{"compound": "wurtzite AlN", "space_group": "P63mc", "system": "Li on Al's site next to S on N's site, charge 0, spin 1/2, about Cs symmetry, nucleus: N with 4 Al at 1.89 to 1.90 Å, 2.88 Å from the atom with the most spin", "method": "DD-PBE0 on HSE06 geometries", "isotropic ¹⁴N hyperfine coupling a [MHz]": 2.48, "axial ¹⁴N hyperfine coupling b (A∥ = a + 2b) [MHz]": 2.10, "quadrupole coupling eQVzz/h of ¹⁴N [MHz]": 0.10, "net spin on the atom (in its Voronoi cell) [electrons]": 0.035}
{"compound": "hafnon (HfSiO4)", "system": "substitutional Fe impurity at the Hf site, spin state with total moment 6 μB for defect charge 0 and 5 μB for defect charge -1", "method": "HSE", "remark": "the spin is unsure", "transition level above valence band (0/-1) [eV]": 0.64, "transition level below conduction band (0/-1) [eV]": 6.60}
{"compound": "gas-phase ligand exchange GeH4 + Al(N(CH3)2)3 → GeH3N(CH3)2 + AlH(N(CH3)2)2", "method": "PW6B95-D3(BJ)//ωB97X-D3(BJ)", "remark": "not checked against measurements", "reaction enthalpy at 298 K [kJ/mol]": 80.0}
{"compound": "silicon vacancy close to the Si(001)/Al2O3 interface", "system": "3.0 Å into the Si from interface 2, the lower (001) face of Si against Al2O3, at a site bonded to 4 Si", "method": "HISS", "remark": "one site in one model; one charge is only metastable; includes a wider rearrangement of the stack; not converged with the cell's size; an unsure charge correction; the same calculation in HSE06 missed its lab check", "transition level above valence band of Si (-2/-4) [eV]": 1.55, "transition level above valence band of Si (-3/-4) [eV]": 1.47}